DFT results

Ru in P63/mmc, hexagonal, Mn_Ru at the (0001) I2 stacking fault by PBEsol on r²SCAN geometries (remark: not checked against measurements; this method finds another magnetic state) -> E_seg at the site nearest the fault plane, negative for binding -0.012 eV
clean W(110) surface, C atom (bonded to 3 H and N; one of 6 alike) of intact adsorbed HfCp(NMe2)3, coverage 0.88 per nm² by r²SCAN+rVV10 -> smallest bonded C–H distance 1.09 Å, maximum C–H bond length 1.11 Å, C–N bond length 1.47 Å, height above the topmost non-hydrogen atom of the adsorbate-free surface 2.9 Å
gas-phase electron-impact dissociative ionization CH3CF2CH3 + e⁻ → CH3⁺ + CH3CF2 + 2e⁻, parent molecule: 2,2-difluoropropane by CCSD(T)//ωB97X-D3(BJ) -> thermodynamic threshold (T = 0 K) 13.89 eV
gas-phase dissociative ionization e⁻ + nPrNH2 → nPr + NH2⁺ + 2 e⁻, parent molecule: propylamine by CCSD(T)//ωB97X-D3(BJ) -> thermodynamic threshold (T = 0 K) 14.71 eV
beta-Si3N4 in P63/m, hexagonal, C–C defect pair (C_Si–C_Si), charge +1, spin 1/2, about Cs symmetry, nucleus: Si with 4 N at 1.72 to 1.76 Å, 3.11 Å from the atom with the most spin, mean of 2 alike by r²SCAN on HSE06 geometries -> net unpaired spin inside the atomic Voronoi polyhedron 0.000 electrons
free-standing (111) slab of monoclinic (P21/c) ZrO2 with 5 cation layers, with 1 HCl taken up on each face per 49 Å² cell by r²SCAN+rVV10 (remark: not checked against measurements; sensitive to the arrangement of H; the k-mesh can miss a band edge) -> ionization energy averaged over both surfaces 7.76 eV, E_vac − E_CBM averaged over both faces 3.73 eV, calculated energy band gap (counting any surface states) 4.04 eV
gas-phase reaction Ru(chd)(CO)2 + SiH(OSiH3)3 → RuH(Si(OSiH3)3)(chd)(CO)2, second reactant: a molecular model of a hydride; surface modeled: silica; chd: 1,3-cyclohexadiene by PBE0-D3(BJ)//ωB97X-D3(BJ) (remark: not checked against measurements; the bond is only partly broken in the product) -> enthalpy change of the reaction at 298 K -125.9 kJ/mol
Mg in the Σ = 5 (310) symmetric tilt boundary of fcc Cu, tilt axis [001], substituting for Cu, 2.47 solute atoms per nm² by r²SCAN + Landauer transport (remark: this method missed its lab check on pure metals' clean boundaries; may not be converged) -> change in specific resistance relative to the clean grain boundary -0.002 fΩ m², RA 0.151 fΩ m², ⟨R⟩, average electron reflection probability 14.7 %, Landauer conductance per unit cross-sectional area 0.9755 ×10¹⁵ S/m²
fluorine at the coincidence-lattice interface between the (001) faces of Mo and TiN, substituting for Mo 0.9 Å from the interface plane, one solute atom per 0.79 nm², matched at 8:9 surface cells, rotated by 45°, TiN strained by -0.7% and -0.7% by DFT-r2SCAN (remark: not checked against measurements; an idealized interface, with no sites tried inside the TiN; the solute relaxes over 1 Å off that site) -> E_seg vs. substitutional solute in bulk Mo (E_seg < 0: segregation favored) -3.94 eV
asymmetric 52.2° grain boundary (3 -4 0)/(2 -11 10) (Σ75) in bcc Nb by r²SCAN + Landauer transport (remark: this method missed its lab check; may depend on the cell's size) -> RA 0.662 fΩ m², ⟨R⟩, average electron reflection probability 55.3 %, Landauer conductance per unit cross-sectional area 0.8361 ×10¹⁵ S/m²
amorphous gallium-zinc oxide (2:1 Ga:Zn), Ga atom (neighbours O at 1.84, 1.85 and 1.97 Å; nearest metal Zn at 2.80 Å; 2.26 Å from the defect) with the most spin in its sphere at an O vacancy (charge +1; the missing O was bonded to 2 Ga and 2 Zn; nearest metals Ga at 2.2 Å, Ga at 2.3 Å, Zn at 2.4 Å, Zn at 2.6 Å and Ga at 3.5 Å) by LAK on r²SCAN geometries (remark: not checked against measurements; a learned potential made the glass; the isotropic part lacks core polarization; this form is never the stable one in HSE06) -> A_iso(⁶⁹Ga) 2250 MHz, smallest-magnitude ⁶⁹Ga A-tensor principal value 2176 MHz, principal ⁶⁹Ga hyperfine coupling constant of intermediate magnitude 2180 MHz, ⁶⁹Ga hyperfine principal value (largest in magnitude) 2395 MHz
methylated amorphous SiO2 with 2.8 Si-CH3/nm² and 1.4 OH/nm² (model of SiOCH), reaction O-H* + Ru(C6H6)(chd) → O-Ru(chd)(C6H6·H)* (Ru(C6H6)(chd) = (benzene)(1,3-cyclohexadiene)ruthenium), 1.45 nm² cell by optB88-vdW//r²SCAN+rVV10 (remark: r2SCAN+rVV10 missed its lab check on barriers; a higher saddle may lie on the way; a lower path may exist; one patch of a glass that a learned potential made; the slab may have a lower form) -> Ea from the adsorbed state 1.44 eV, transition-state energy relative to the separated reactants 0.47 eV
Ni3Sb in Pmmn, averaged over orientations, single crystal with fully diffuse surfaces, with the a axis shorter than b by r²SCAN with spin–orbit coupling + a Boltzmann size-effect model (remark: not checked against measurements; its bulk resistivity comes from a calculation that missed its lab check) -> electrical resistivity as a 5 nm thin film at 295 K 21.4 μΩ cm, electrical resistivity as a 10 nm thin film at 295 K 16.8 μΩ cm, electrical resistivity as a 20 nm thin film at 295 K 14.4 μΩ cm, electrical resistivity as a 50 nm thin film at 295 K 13.1 μΩ cm
O(2×1)/Mo(110) with threefold-hollow adsorption at θ_O = 0.5, Hf atom (bonded to 4 Br, and to 2 O of the surface) of intact adsorbed HfBr4, coverage 0.89 per nm² by r²SCAN+rVV10 (remark: partly dissociated, with a bond stretched by over 18%) -> smallest bonded Hf–Br distance 2.49 Å, maximum Hf–Br bond length 2.96 Å, shortest Hf–O bond length to the surface 2.01 Å, largest Hf(adsorbate)–O(surface) bond distance 2.02 Å, height above the topmost non-hydrogen atom of the adsorbate-free surface 1.5 Å
Ga-doped wurtzite Al0.67Sc0.33N with Ga on 33.3% of cation sites, stress-free, one quasi-random Sc16Al16Ga16N48 cell, single domain by DFT (LDA) (remark: the same calculation in r2SCAN+rVV10 missed its lab check) -> piezoelectric strain coefficient d33 20.1 pm/V, piezoelectric strain coefficient d31 -7.6 pm/V, piezoelectric strain coefficient d15 -3.3 pm/V, d33,f (clamped film, along c) 10.58 pm/V
C on Cl's site in free-standing monolayer BiOCl by r²SCAN+rVV10 with spin–orbit coupling (remark: the same atoms are lower as another defect; one charge is never the lowest in HSE06 (negative U); such values missed their lab check) -> charge-state transition level (-/0) referenced to the VBM 1.63 eV, charge-state transition level (-/0) under the CBM 1.21 eV, vacuum-referenced (0/-1) charge transition level -6.10 eV
the reaction Ta(NH)F5* → Ta(HF)NF4* on N-terminated ε-TaN(10-11) by optB88-vdW//rev-vdW-DF2 (remark: this method puts whole depositions too far uphill) -> energy change of the surface reaction, each species adsorbed on its own 1.78 eV
one N atom replacing one O atom in amorphous Ga-Zn oxide (Ga:Zn atomic ratio 5:1), at an O site originally bonded to Ga at 1.84 Å, Ga at 1.86 Å, Zn at 2.03 Å by DFT-HSE06 (remark: a learned potential made the glass; not checked against measurements, and a related check on crystals missed; the RPA puts such levels lower in energy; one site in one model) -> charge-state transition level (-/+) under the CBM 1.72 eV
CaPd3O4 in Pm-3n, r2SCAN structure by DFT-r2SCAN (remark: it has a gap, or nearly one, in some functional, so may be no metal) -> ballistic-limit conductance per cross-sectional area, current crossing the (001) plane 0.0667 ×10¹⁵ S/m², ballistic-limit conductance per cross-sectional area, current crossing the (110) plane 0.0688 ×10¹⁵ S/m², ballistic-limit conductance per cross-sectional area, current crossing the (111) plane 0.0693 ×10¹⁵ S/m²
a-InGaZnO (In:Ga:Zn = 4:2:3), Ga atom (bonded to 4 O; to 5 O without the defect; 3.07 Å from the defect) at interstitial H (charge -1; as H on metal; nearest metals In at 1.7 Å, In at 2.1 Å, Zn at 2.9 Å, Ga at 3.0 Å and In at 3.1 Å) by DFT-r2SCAN (remark: not checked against measurements; a learned potential made the glass; usually not the lowest form at this charge; without the cell's charged background, about 0.2 eV higher per unit of positive charge; with the core hole its sign may differ) -> initial-state gallium 1s core-electron binding energy minus its mean value in the film without defects -0.01 eV, Ga 1s BE shift (initial state only, same atom, defective minus pristine) -0.01 eV
hydrogen interstitial (H_i) in amorphous In-Zn oxide with In:Zn = 1:3, 153-atom sample no. 6 by HSE06 + transition-state theory with r²SCAN prefactors (remark: a learned potential made the glass; the activation energy is too high, to judge by measurements) -> activation energy Ea for diffusion of the defect with charge +1 between 100 and 400 °C 1.53 eV, log10 of the Arrhenius prefactor of the diffusivity in cm²/s for charge +1 between 100 and 400 °C -1.3
wurtzite GaN in P63mc, Si on Ga's site next to interstitial N, charge 0, Cs symmetry, local vibrational mode: the 10th highest of 11, in a phonon gap by DFT-r2SCAN (remark: its lab check passed, but had no case like this) -> isotopic shift in harmonic frequency on replacing the defect's ¹⁴N with ¹⁵N -1.1 1/cm, ²⁸Si→³⁰Si isotope shift of the harmonic frequency for the defect's Si atom -6.0 1/cm
gaseous PMe2(SMe), name: (methanethiolato)dimethylphosphine by ωB97M-V//ωB97X-D3(BJ) -> energy of the relaxed cation relative to the cation at the neutral geometry -0.76 eV
post-reactive complex for Co(CH2CHCH2)(CO)3 + Si2H6 → Co(SiH3)(CO)3 + SiH3CH2CHCH2 (silylation, gas phase), singlet by r²SCAN-D4//ωB97X-D3(BJ) (remark: not checked against measurements) -> enthalpy at 298 K with respect to the infinitely separated reactants -59.5 kJ/mol